Compound  Symmetry  Functional  Result
F7Ni2Rb2Tl  I4/mmm  r2SCAN+U  energy separation to the next valence band of the same spin 0.00 eV
manganese metasilicate  C2/c  r2SCAN+U  energy separation to the next valence band of the same spin 0.18 eV
KCo(SO4)2  C2/m  r2SCAN+U  energy separation to the next valence band of the same spin 0.07 eV
BiAlRuO6  P42nm  DFT (r2SCAN)  energy separation to the next valence band of the same spin 0.09 eV
AuGdO3  Pbcm  DFT (r2SCAN)  energy separation to the next valence band of the same spin 0.00 eV
AmKNaO5Ta  P4/nmm  DFT (r2SCAN)  energy separation to the next valence band of the same spin 0.00 eV
Na6RuF12  P-1  DFT (r2SCAN)  energy separation to the next valence band of the same spin 0.09 eV; absolute energy difference between the majority- and minority-spin VBMs 0.04 eV
AgCl8H2Ru  P-1  r2SCAN+rVV10  energy separation to the next valence band of the same spin 0.01 eV